Calculated properties

Crystal & Case & Functional & Result \\
\hline
the transition state of the gas-phase silylation MoOF4 + SiH2Cl2 → MoO(SiHCl2)F3 + HF & singlet path & ωB97X-V & d(Mo–F) of the breaking bond 2.13 Å; Mayer bond order for the Mo-F bond being cleaved 0.40; d(H–Si) of the breaking bond 1.81 Å; Mayer bond order for the H-Si bond being cleaved 0.32; length of the developing molybdenum–silicon bond 2.88 Å; Mo–Si Mayer bond order (forming bond) 0.56 \\
MoO$_2$F$_2$ + SiCl$_3$ → MoO$_2$F + SiCl$_3$F (abstraction, gas phase) & - & ωB97X-D3(BJ) & Mo–F interatomic distance for the bond that reacts in the first reactant 1.84 Å; Mayer bond order (MBO) of the reactive Mo–F bond in the first reactant 0.82; Mo Hirshfeld charge (first reactant) 1.10 e \\